{"compound": "Cu6InZn6", "space_group": "C2/m", "method": "r²SCAN", "lattice parameter along the a axis [Å]": 9.748, "unit-cell parameter b [Å]": 8.541, "c-axis length [Å]": 4.927}
{"compound": "KInH", "space_group": "R-3m", "system": "Ba substituting for K, 1 in 8", "method": "r²SCAN", "calculated gap between the highest occupied and lowest unoccupied levels [eV]": 0.000}
{"compound": "MoPd2Si3", "space_group": "Pmc21", "method": "r²SCAN", "lattice parameter along the a axis [Å]": 3.425, "unit-cell parameter b [Å]": 9.253, "c-axis length [Å]": 5.524, "crystallographic density D_x [g/cm³]": 7.455, "mean distance to the closest neighbouring atom [Å]": 2.448, "minimum atomic pair distance r_min [Å]": 2.402}
{"compound": "Fe2Ni5", "space_group": "C2/m", "system": "(100) surface, 15.0 Å film", "method": "r²SCAN", "total magnetic moment per atom [μ_B/atom]": 1.34}
{"compound": "ordered Ta2W0.5Mo0.5", "system": "slab model of the (110) surface, about 9 Å thick", "method": "HSE06", "mean density of states in a window of roughly ±0.2 eV centred on E_F [states/eV per atom]": 0.647}
{"compound": "Mg5PRh6", "space_group": "C2/m", "method": "v2-sregTM", "mean density of states in a window of roughly ±0.4 eV centred on E_F [states/eV per atom]": 0.355}
{"compound": "BiO6ScSr2", "space_group": "R-3", "method": "HSE06", "E_f [eV per atom]": -2.48}
{"compound": "CuSn4", "space_group": "Ccce", "method": "PBEsol", "mean density of states in a window of roughly ±0.4 eV centred on E_F [states/eV per atom]": 0.432}
{"compound": "GaIn7Se5Te3", "space_group": "P3m1", "system": "neutral Te antisite on the In site (Te_In) (site 2 of 7), 48-atom cell, from the pure elements", "method": "HSE06+D3(BJ)", "remark": "doubtful: it includes the strain energy of another functional's geometry", "defect formation energy [eV]": 2.12}
{"compound": "AgMgZn2", "space_group": "I-4m2", "system": "(100) slab, 6.1 Å film", "method": "LDA", "remark": "doubtful: it includes the strain energy of another functional's geometry", "surface energy σ [J/m^2]": 1.08}
{"compound": "NiRuSn2Ta2", "space_group": "I-42d", "system": "Co incorporated on the Ru sublattice (Co_Ru), 1 in 4", "method": "r²SCAN", "lattice parameter along the a axis [Å]": 6.047, "c-axis length [Å]": 12.07, "average bond length at the dopant site (8 nearest neighbors) [Å]": 2.588, "change in average atomic volume [%]": -1.597}
{"compound": "AsBa4", "space_group": "Pm-3m", "system": "Ge incorporated on the As sublattice (Ge_As), 25% Ge", "method": "r2SCAN+rVV10", "remark": "doubtful", "mean density of states in a window of roughly ±0.4 eV centred on E_F [states/eV per atom]": 1.001}
{"compound": "BaRh2Sb", "space_group": "R-3m", "system": "Si incorporated on the Sb sublattice (Si_Sb), 1 in 8", "method": "rev-vdW-DF2", "mean density of states in a window of roughly ±0.4 eV centred on E_F [states/eV per atom]": 0.638}
{"compound": "wurtz-kesterite Ag2S4SiZn", "system": "Pb incorporated on the Ag sublattice (Pb_Ag) (site 1 of 2), 1 in 8", "method": "r²SCAN", "lattice parameter along the a axis [Å]": 6.415, "unit-cell parameter b [Å]": 6.524, "c-axis length [Å]": 10.26, "average bond length at the dopant site (4 nearest neighbors) [Å]": 2.950, "change in average atomic volume [%]": 2.009}
{"compound": "AsCrPd", "space_group": "P-62m", "system": "(10-10) slab, 5.6 Å film", "method": "r²SCAN", "mean density of states in a window of roughly ±0.2 eV centred on E_F [states/eV per atom]": 0.517, "degree of spin polarisation around E_F [%]": 56.22, "highest spin magnetic moment among all atomic sites [μ_B]": 3.772}
{"compound": "Al2Pd", "space_group": "Pnma", "method": "MS-B86bl", "mean density of states in a window of roughly ±0.4 eV centred on E_F [states/eV per atom]": 0.236}
{"compound": "NiS4Zr2", "space_group": "Cm", "system": "(010) slab, 9.1 Å film", "method": "HSE06", "mean distance to the closest neighbouring atom [Å]": 2.319, "separation of the film's two opposite outermost atomic planes [Å]": 7.738, "minimum atomic pair distance r_min [Å]": 2.109}
{"compound": "Pb7S4Se3", "space_group": "Cm", "system": "neutral Se vacancy (V_Se) (site 2 of 3), 42-atom cell, from the pure elements", "method": "HSE06", "remark": "doubtful: it includes the strain energy of another functional's geometry", "defect formation energy [eV]": 2.42}
{"compound": "BiCu2La5", "space_group": "I4/mcm", "system": "Ba incorporated on the La sublattice (Ba_La) (12-fold site), 1 in 20", "method": "HSE06", "remark": "doubtful: the cells may differ in a second way, such as a distortion that only some of them made, so their differences needn't come from the stated change", "mean density of states in a window of roughly ±0.4 eV centred on E_F [states/eV per atom]": 0.854}
{"compound": "Al3FeSc12", "space_group": "P4/mmm", "system": "neutral Fe antisite on the Al site (Fe_Al) (site 2 of 2), 32-atom cell, from the pure elements", "method": "r²SCAN", "remark": "doubtful", "defect formation energy [eV]": 1.81}
{"compound": "UO2", "space_group": "Fm-3m", "method": "LDA", "remark": "doubtful", "mean density of states in a window of roughly ±0.4 eV centred on E_F [states/eV per atom]": 1.581, "degree of spin polarisation around E_F [%]": 73.87}
{"compound": "TiAl3-type InPd3", "space_group": "I4/mmm", "system": "Co incorporated on the Pd sublattice (Co_Pd) (site 1 of 2), 1 in 24", "method": "r²SCAN", "lattice parameter along the a axis [Å]": 4.130, "c-axis length [Å]": 7.469, "average bond length at the dopant site (12 nearest neighbors) [Å]": 2.796, "change in average atomic volume [%]": -0.394}
{"compound": "Al2N3Sc", "space_group": "P3m1", "system": "neutral Sc vacancy (V_Sc) (site 2 of 2), 48-atom cell", "method": "PBEsol0", "remark": "doubtful", "calculated largest gap near E_F [eV]": 1.315, "total spin moment per cell [μ_B]": 3}
{"compound": "BaSr3Se3Te", "space_group": "Pmmm", "method": "PBEsol", "elastic Debye temperature θ_D [K]": 235.0}
{"compound": "AgRb2S4Ta", "space_group": "Fddd", "method": "PET-OMAD-S (machine-learned potential)", "E_f [eV per atom]": -1.05}
{"compound": "Cr6Ge6Zr", "space_group": "P6/mmm", "system": "(10-11) slab, 11.5 Å film", "method": "r²SCAN", "mean density of states in a window of roughly ±0.2 eV centred on E_F [states/eV per atom]": 0.739}
{"compound": "IrRhSr6", "space_group": "Amm2", "system": "neutral Sr vacancy (V_Sr) (site 3 of 4), 24-atom cell", "method": "rev-vdW-DF2", "mean density of states in a window of roughly ±0.4 eV centred on E_F [states/eV per atom]": 0.601}
{"compound": "Pt3Se6Te2V", "space_group": "P-3m1", "method": "PBEsol+DMFT", "largest local d moment surviving at long times in the paramagnet [μ_B]": 1.979, "maximum instantaneous local moment of a d shell [μ_B]": 2.430}
{"compound": "Ag6Mg8Sn", "space_group": "R-3", "method": "PBEsol", "E_f [eV per atom]": -0.15}
{"compound": "pyrite-type N2Pd", "space_group": "Pa-3", "system": "Ti incorporated on the Pd sublattice (Ti_Pd), 1 in 16", "method": "MS0", "remark": "doubtful: it includes the strain energy of another functional's geometry", "substitution energy E_sub [eV]": -2.98}
{"compound": "Al6GdY2Zn6", "space_group": "Fmmm", "method": "MACE-MPA-0 (machine-learned potential)", "G_H [GPa]": 50.90, "E_VRH [GPa]": 127.2, "max. Γ phonon freq. (computed cell) [cm-1]": 280.2, "mixing energy relative to YZn2Al2 and GdZn2Al2 in the I4/mmm structure [meV/atom]": 0.172, "VRH Poisson's ratio": 0.250, "longitudinal wave velocity of the polycrystalline aggregate [km s⁻¹]": 5.386}
{"compound": "KMg4Sb3", "space_group": "P4/mmm", "system": "Cu substituting for Mg, 1 in 16", "method": "HSE06", "remark": "doubtful", "total spin moment per cell [μ_B]": 1}